Simulation summary

formula & space group & case & method & remark & result \\
\hline
diffusion of the pair of substitutional S and a vacancy on Ru sites along the coincidence interface of RuAl(110) with Ti(0001) & - & coincidence lattice with 10:18 surface cells, θ = 5.3°, ε(Ti) = -2.2%, -4.2% & DFT (r2SCAN) & this method missed its lab check; an idealized interface; metastable, as the host can rebuild around the defect; a path might leave an antisite behind & migration energy along [001] 3.53 eV; migration energy along [1$\bar{1}$0] 3.53 eV \\
B in-diffusion at Si-terminated PtSi(011) & - & a, b, c labelled so that b < a < c, 1.3 B atoms per square nanometre, from the lowest-energy site no deeper than 2.37 Å to the lowest-energy site between 2.37 and 4.73 Å deep & BEEF-vdW + harmonic transition-state theory on rescaled rev-vdW-DF2 geometries and vibrations & not checked against measurements; a host atom moved far off its site & log₁₀[k(200 °C)/s⁻¹] -1.3; log₁₀[k(300 °C)/s⁻¹] 1.2; log₁₀[k(400 °C)/s⁻¹] 3.0 \\
F on O's site in amorphous In-Ga-Zn oxide (In:Ga:Zn = 2:1:1) & - & at an O site originally bonded to Zn at 1.99 Å, Zn at 2.02 Å, In at 2.15 Å, In at 2.17 Å & hybrid DFT (HSE06) & a learned potential made the glass; not checked against measurements; one site in one model & Fermi level, counted upwards from the conduction band minimum, at which the ion takes two electrons and parts into a neutral O vacancy and a distant ion (charge +1) 0.73 eV \\
amorphous Ga-Zn oxide (Ga:Zn = 2:1) & - & O atom (bonded to 2 Ga and 1 Zn at 1.85 to 1.90 Å) (the higher in coupling of 2 such), defect-free, quenched sample 3 & r²SCAN with semicore states & such values missed their lab check; a learned potential made the glass & ¹⁷O quadrupolar coupling constant C_Q 5.76 MHz \\
reaction Al(C2H5)3Cl* + ZrCp2Cl* → Zr(C2H5)Cp2Cl* + Al(C2H5)2Cl* on Al-terminated D023-ZrAl3(110) & - & - & r²SCAN+rVV10//rev-vdW-DF2 & the same calculation in rev-vdW-DF2 missed its lab check; the path's real top is probably higher; only an estimate, as no saddle converged & barrier height from the separately adsorbed reactants 1.22 eV \\
LaCu$_{2}$Si$_{2}$ & I4/mmm & - & DFT (r2SCAN) & not checked against measurements & spin-summed Fermi surface area 20.1 Å⁻²; average carrier speed at the Fermi level 7.83 ×10⁵ m/s; density of states at the Fermi level 0.285 states/(eV atom) \\
reactant complex of the gas-phase protonolysis Cu(acac)2 + (CH$_{3}$)$_{3}$CNH$_{2}$ → Cu((CH$_{3}$)$_{3}$CNH)(acac) + Hacac & - & doublet; Hacac: acetylacetone (enol), acac: acetylacetonate & ωB97X-D3(BJ) & - & d(Cu–O) for the bond broken by the reaction 1.95 Å; MBO(Cu–O) for the bond broken during the reaction 1.08; d(H–N) for the bond broken by the reaction 1.02 Å; MBO(H–N) for the bond broken during the reaction 0.97; Cu–N distance (bond formed in the reaction) 2.32 Å; Mayer bond order of the Cu–N bond formed in the reaction 0.21 \\
zinc-blende gallium arsenide & - & vacancy on the As sublattice next to a substitutional Be impurity at the Ga site, charge -1, spin 1/2, about Cs symmetry, nucleus: Ga with 4 As at 2.45 to 2.46 Å, 4.14 Å from the atom with the most spin & hybrid DFT (HSE06) & this charge is never the stable one; the isotropic part lacks core polarization & isotropic hyperfine parameter a(⁶⁹Ga) 124 MHz; anisotropic part (A∥ − a$_{iso}$)/2 of the ⁶⁹Ga hyperfine interaction 5.70 MHz \\
hafnium silicate (HfSiO$_{4}$) & I4$_{1}$/amd & vacancy on the Hf sublattice next to a substitutional Ti impurity at the Hf site, charge -1, spin 1/2, about C1 symmetry, nucleus: O with 1 Si at 1.63 Å and 2 Hf at 2.11 to 2.33 Å, 2.69 Å from the atom with the most spin & r²SCAN on HSE06 geometries & this charge is never the stable one & ¹⁷O quadrupole coupling constant 2.83 MHz; spin density integrated over the atom's Voronoi cell 0.049 electrons \\
amorphous In-Ga-Zn oxide (In:Ga:Zn = 2:1:3) & - & O atom (bonded to 2 In, 1 Ga and 1 Zn; to 1 In, 1 Ga and 1 Zn without the defect; 2.88 Å from the defect) at interstitial H (charge -1; as a hydroxyl; nearest metals Zn at 2.5 Å, Zn at 2.6 Å, Zn at 2.6 Å, Ga at 2.7 Å and In at 2.7 Å) & LAK on r²SCAN geometries & such values missed their lab check; a learned potential made the glass; it may ionize in a larger cell; metals trap two of the electrons, and in HSE06 such forms are almost never as stable as charge +1 & ¹⁷O quadrupolar coupling constant C_Q -3.85 MHz \\
NiCp(NO) adsorbed on Al/Ni-terminated NiAl(110) precovered with 10.7 H per nm² & - & periodic surface cell of 0.94 square nanometres & rev-vdW-DF2 & the layer rearranges into a higher form than its reference, and a lower one may exist & net QTAIM charge on the adsorbate -1.66 e; work-function difference between the surface with and without the adsorbate -0.29 eV; maximum harmonic vibrational wavenumber of the adsorbate 3158 cm⁻¹ \\
amorphous In-Ga-Zn oxide (In:Ga:Zn = 1:1:2) & - & O atom (bonded to 1 In and 3 Zn at 1.91 to 2.19 Å), defect-free, quenched sample 8 & r²SCAN with semicore states & such values missed their lab check; a learned potential made the glass & ¹⁷O quadrupolar coupling constant C_Q 1.19 MHz \\
reaction Ni(PF3)4(g) + SiHCl3(g) + H2(g) → NiSi(s) + 4 PF3(g) + 3 HCl(g) & - & - & r²SCAN+rVV10//rev-vdW-DF2 & this method missed its lab check, putting depositions too far uphill & ΔG$_{rxn}$ (200 °C, each gas at 1 bar) 0.81 eV; ΔG$_{rxn}$ (300 °C, each gas at 1 bar) 0.20 eV; ΔG$_{rxn}$ (400 °C, each gas at 1 bar) -0.41 eV \\
clean anatase TiO$_{2}$(101) surface & - & Si atom (bonded to 4 F, and to O of the surface) of intact adsorbed SiF4, at a coverage of 0.86/nm² & r²SCAN ΔSCF on r²SCAN+rVV10 geometries & not checked against measurements; at best metastable, as a reacted form is lower & silicon 2p3/2 core-electron binding energy shift (ΔCEBE) from Si bonded to 4 F in gaseous SiF$_{4}$ -2.67 eV; initial-state term of ΔE$_{B}$(Si 2p3/2) relative to Si attached to 4 F in SiF$_{4}$ gas -0.55 eV; final-state term of ΔBE(Si 2p3/2) vs. gas-phase SiF$_{4}$ (reference Si bonded to 4 F) -2.12 eV \\
reaction Ti(N(CH3)2)2Cl* → Ti(N(CH3)2)Cl* + N(CH3)2* on Si/Ti-terminated C54-TiSi2(131) (axes a < b < c) & - & - & r²SCAN+rVV10//rev-vdW-DF2 & this method puts whole depositions too far uphill & reaction energy at infinite separation of the adsorbed species 0.19 eV \\
α-quartz SiO2(0001) with 9.7 geminal silanols per nm² & - & ordered monolayer of the silanetriol C6H3F5O3Si (O-H* + R-Si(OH)3 → O-Si(OH)2R* + H2O, R = pentafluorophenyl), 2.44 molecules per nm², 1 per cell & BEEF-vdW on rev-vdW-DF2 geometries & not checked against measurements; the silanes aren't cross-linked & SAM formation energy per molecule vs the unfunctionalized surface and gas-phase precursor (negative if exothermic) -0.56 eV \\
(2×1) phase of H-covered Ge(001) & - & reaction GeCl4(g) + H* → GeCl3* + HCl(g) (exchange with a surface group; the two bonds swap partners) at a surface Sn atom next to Ge, 2.56 nm² simulation cell & HSE06-D3(BJ)//r²SCAN+rVV10 & not checked against measurements & reaction energy ΔE, separated reactants → separated products -0.78 eV \\
reaction Cu(CF3C(O)CC(CF3)O)(hfac)* → Cu(hfac)* + CF3C(O)CC(CF3)O* on Al/Cu-terminated θ-CuAl2(101) & - & hfac: hexafluoroacetylacetonate & harmonic transition-state theory on r²SCAN+rVV10//rev-vdW-DF2 & the same calculation in rev-vdW-DF2 missed its lab check on barriers & log10 of the reverse reaction rate per site in s⁻¹ at unit coverages and 300 °C -7.3 \\
molybdenum monocarbide (MoC) & P$\bar{6}$m2 & vacancy-mediated migration of Na, occupying the Mo lattice site, associated with a missing Mo atom & DFT (r2SCAN) & this method missed its lab check & E$_{a}$ for diffusion at constant c$_{v}$ 2.33 eV \\
bare (111)-oriented silver surface & - & ordered monolayer of the phosphonic acid C6H6F9O3P (R-PO(OH)2 → RPO3H* + ½ H2, R = 1H,1H,2H,2H-perfluorohexyl), 2.32 molecules/nm², 1 per cell & optB88-vdW on rev-vdW-DF2 geometries & this kind of calculation missed its lab check; such changes were mostly too negative; noisy by about 0.05 eV & coating-induced work function change 0.78 eV \\
Al2O3 on Si(001) & - & Si atom (bonded to 4 Si at 2.35 to 2.36 Å; 5.8 Å from the defect's centre; 7.2 Å into the Si from the interface) at interstitial H (charge -1; 7.4 Å into the Si from the interface) in a stack & r²SCAN ΔSCF on HSE06 geometries & atoms' shifts narrowly missed their lab check; one small model of the interface; the frozen core made Si's shifts 12% too large in test molecules & Si 2p CLS vs. the average BE inside defect-free Si -0.26 eV \\
a-Hf$_{2}$Si$_{2}$O$_{5}$N$_{2}$ & - & reaction Si-O + H2 → Si-H + H-O of one molecule with one Si-O bond, at one 1.63 Å bond picked for a low product, with the attacked Si bonded to 1 O and 3 N, and the leaving O to 1 Si and 2 Hf at angles of 123° and 126° to the bond & PBE0-D3(BJ) on r²SCAN+rVV10 geometries & a learned potential made the glass & theoretical gamma-point energy gap of the simulation cell before exposure to the molecule 4.85 eV; theoretical HOMO–LUMO gap of the reactant-complex cell at Γ 4.89 eV; theoretical Γ–Γ gap of the periodic cell in the product configuration 5.03 eV \\
the aqueous cleavage of the Si-N bond of Si(NHSiH3)2(NH2)-NH2 (a cluster model of silicon nitride) by HF with H3PO4 & - & 3 further explicit waters, etchant at 1 mol/L, its parts already together, associative path & ωB97M-V/C-PCM//B3LYP-D4 & this method missed its lab check & Gibbs free energy of the reactant complex relative to the separated reactants at 25 °C 16.0 kJ/mol; activation free energy from the separated reactants to the first transition state (Si–F bond formation) at 25 °C 28.4 kJ/mol; ΔG(separated reactants → intermediate adduct) at 25 °C -62.4 kJ/mol; Gibbs free energy change ΔG on going from the separated reactants to the second TS (Si–N scission) at 25 °C -29.3 kJ/mol; G(product complex) − G(separated reactants) at 25 °C -74.9 kJ/mol \\
Mo$_{3}$Al & Pm$\bar{3}$n & vacancy-mediated migration of Re, substitutional on the Mo site, paired with a Mo vacancy, chemical potentials limited by the elemental phases or spontaneous vacancy formation, competing compounds neglected & PBEsol on r²SCAN geometries & the same calculation in r2SCAN missed its lab check; an upper bound; diffusion in real samples may be far faster & Q with thermal equilibrium vacancies (Mo-rich limit) 6.73 eV; Q with thermal equilibrium vacancies (Al-rich limit) 6.41 eV \\
Ru2Al3 & I4/mmm & Ti migration by the vacancy mechanism, on Ru's site, paired with a vacancy of Ru, rich limits set by the pure elements or spontaneous vacancies, ignoring other compounds & PBEsol on r²SCAN geometries & the same calculation in r2SCAN missed its lab check; a structure wasn't relaxed in its final electronic state; an upper bound; diffusion in real samples may be far faster & Q with thermal equilibrium vacancies (Ru-rich limit) 5.51 eV; Q with thermal equilibrium vacancies (Al-rich limit) 3.84 eV \\
perovskite BaZrO$_{3}$ supercell of 8 formula units with 1 Zr replaced by Y and another 1 by Nb & - & most stable configuration found, fully relaxed, P4/m symmetry, pseudocubic a ≤ b ≤ c & DFT-PBEsol & the same calculation in PBEsol on the r2SCAN+rVV10 structure missed its lab check & high-frequency dielectric constant along a 4.94; ε$_{∞}$ along b 4.94; ε^∞_cc 5.00 \\
bare monoclinic HfO2(001) & - & surface O atom (bonded to 2 Hf, and to Si of the adsorbate; 0.5 Å below the adsorbate-free surface's top heavy atom) beside intact adsorbed Si(OEt)4, coverage 0.95 per nm² & r²SCAN on r²SCAN+rVV10 geometries & the surface is metastable, as it has a lower form; partly dissociated, with a bond stretched by over 18%; at best metastable, as a reacted form is lower & net Bader charge of the oxygen atom in the ground state -1.48 e; Q$_{Bader}$ of O (final state, incl. core-hole charge) -0.87 e \\
aq. reaction forming Hf(OH)$_{3}$(OOH) plus Hf(OH)$_{3}$(NH$_{2}$) from H$_{2}$O$_{2}$ plus Hf(OH)$_{3}$(NHHf(OH)$_{3}$) & - & 1 M in pure H2O, no dissociation, no explicit solvent waters & ωB97M-V/C-PCM//B3LYP-D4 & checked against only a few measurements & ΔG at 25 °C -71.5 kJ/mol \\
CaF$_{2}$ (111) surface & - & reaction Ca* + 2 F* + H2(g) → Ca vacancy + CaHF(g) + HF(g) at a top Ca atom (originally bonded to 7 F), in-plane supercell area: 1.52 nm2 & r²SCAN+rVV10 & this method missed its lab check on which materials etch & total reaction energy per atom removed 8.83 eV \\
diffusion of the pair of substitutional Cu and a vacancy on Al sites along the Σ3 (112)[1-10] symmetric tilt grain boundary in L12 Al3Sc & - & - & RPBE & not checked against measurements & E$_{seg}$ relative to the same defect in bulk Al$_{3}$Sc (negative = bound) -0.23 eV \\
W self-diffusion along the coherent interface of W(001) with TiN(001) & - & 1:1 lattice match, 0° rotation, strains of 5.9% and 5.9% in TiN & RPBE & the same calculation in r2SCAN missed its lab check; an idealized interface & V_W migration barrier along [010] 2.35 eV; V_W migration barrier along [$\bar{1}$00] 2.35 eV; migration energy of the W self-interstitial atom (SIA) in the [010] direction 1.28 eV; migration energy of the W self-interstitial atom (SIA) in the [$\bar{1}$00] direction 1.28 eV \\
rutile SnO2 & P42/mnm & Ta on Sn's site next to Zn on Sn's site, charge +1, spin 1, about C1 symmetry, nucleus: Sn with 6 O at 2.02 to 2.21 Å, 3.69 Å from the atom with the most spin & r²SCAN on HSE06 geometries & the isotropic part lacks core polarization & isotropic component of the tin-119 hyperfine tensor 65.4 MHz; axial component b of the tin-119 hyperfine tensor (A∥ = A$_{iso}$ + 2b) 3.08 MHz \\